{"compound": "rutile-type iron difluoride", "method": "r2SCAN+U+rVV10", "formation energy [eV/atom]": -2.54, "experiment": "formation enthalpy -168 kcal/mol (rutile)"}